Computed values

Compound & System & Functional & Quadrupole interaction constant eQV_zz/h for zirconium-91 [MHz] & Voronoi atomic spin population ρ [electrons] \\
\hline
monoclinic zirconium oxide & defect pair of a N dopant on an O site and a Sr dopant on a Zr site, charge +2, spin 1/2, on the O site with 3 Zr at a mean 2.09 Å, about C1 symmetry, nucleus: Zr with 7 O at 2.01 to 2.35 Å, 3.15 Å from the atom with the most spin & PBEsol on HSE06 geometries & -37.8 & 0.014 \\